compound	symmetry	theory	result
manganese gallium tungsten oxide MnGa2WO8	Cmmm	r²SCAN+U	electron density-of-states effective mass 0.85 mₑ; NC (300 K) 2e+19 per cm³; energy offset of the next same-spin conduction band 0.45 eV; hole effective mass mh* 2.0 mₑ; valence band DOS mass 2.0 mₑ; effective density of states in the valence band at 300 K 7.2e+19 per cm³
VFeCoBe	F-43m	r²SCAN	electron density-of-states effective mass 7.2 mₑ; NC (300 K) 4.8e+20 per cm³; energy separation between the two lowest conduction bands 0.00 eV; hole effective mass mh* 0.45 mₑ; valence band DOS mass 1.1 mₑ; effective density of states in the valence band at 300 K 3e+19 per cm³
(NO)(IF5)(NO3)	P-1	r²SCAN+rVV10	electron density-of-states effective mass 8.2 mₑ; NC (300 K) 5.9e+20 per cm³; energy separation between the two lowest conduction bands 0.02 eV; hole effective mass mh* 17 mₑ; valence band DOS mass 15 mₑ; effective density of states in the valence band at 300 K 1.5e+21 per cm³
NiO8P2V	P21/m	r²SCAN+U	electron density-of-states effective mass 14 mₑ; NC (300 K) 1.3e+21 per cm³; energy offset of the next same-spin conduction band 0.00 eV; hole effective mass mh* 8.3 mₑ; valence band DOS mass 13 mₑ; effective density of states in the valence band at 300 K 1.2e+21 per cm³
C13H15NO4S	P21	r²SCAN+rVV10	electron density-of-states effective mass 4.5 mₑ; NC (300 K) 2.4e+20 per cm³; energy separation between the two lowest conduction bands 0.07 eV; hole effective mass mh* 14 mₑ; valence band DOS mass 14 mₑ; effective density of states in the valence band at 300 K 1.3e+21 per cm³
rubidium indium neptunium chloride RbIn2NpCl6	R3	r²SCAN+rVV10	electron density-of-states effective mass 19 mₑ; NC (300 K) 2e+21 per cm³; energy offset of the next same-spin conduction band 0.09 eV; ΔE from CBM to opposite-spin CBM 0.53 eV; valence band DOS mass 16 mₑ; effective density of states in the valence band at 300 K 1.6e+21 per cm³
At2F3Tl5	C2/m	r²SCAN+rVV10	electron density-of-states effective mass 1.4 mₑ; NC (300 K) 4.2e+19 per cm³; energy separation between the two lowest conduction bands 0.28 eV; hole effective mass mh* 0.50 mₑ; valence band DOS mass 0.61 mₑ; effective density of states in the valence band at 300 K 1.2e+19 per cm³
chromium vanadium oxide CrVO3	P1	r²SCAN+U	electron density-of-states effective mass 15 mₑ; NC (300 K) 1.4e+21 per cm³; energy offset of the next same-spin conduction band 0.03 eV; hole effective mass mh* 16 mₑ; valence band DOS mass 11 mₑ; effective density of states in the valence band at 300 K 9.3e+20 per cm³
rubidium cerium neodymium selenide Rb3Ce2NdSe6	C2/m	r²SCAN+rVV10	electron density-of-states effective mass 5.4 mₑ; NC (300 K) 3.1e+20 per cm³; energy offset of the next same-spin conduction band 0.01 eV; valence band DOS mass 31 mₑ; effective density of states in the valence band at 300 K 4.3e+21 per cm³; separation of the two highest valence bands in the VBM spin channel 1.50 eV
GaHfF5	C2/c	r²SCAN	electron density-of-states effective mass 5.4 mₑ; NC (300 K) 3.2e+20 per cm³; energy separation between the two lowest conduction bands 0.03 eV; hole effective mass mh* 1.9 mₑ; valence band DOS mass 2.6 mₑ; effective density of states in the valence band at 300 K 1.1e+20 per cm³
C13H10Cl2N2PdS	P-1	r²SCAN+rVV10	electron density-of-states effective mass 13 mₑ; NC (300 K) 1.2e+21 per cm³; energy separation between the two lowest conduction bands 0.17 eV; hole effective mass mh* 8.4 mₑ; valence band DOS mass 11 mₑ; effective density of states in the valence band at 300 K 8.6e+20 per cm³
Mn(BH4)2	I41/acd	r²SCAN	electron density-of-states effective mass 2.4 mₑ; NC (300 K) 9.1e+19 per cm³; energy offset of the next same-spin conduction band 0.34 eV; hole effective mass mh* 7.3 mₑ; valence band DOS mass 5.3 mₑ; effective density of states in the valence band at 300 K 3.1e+20 per cm³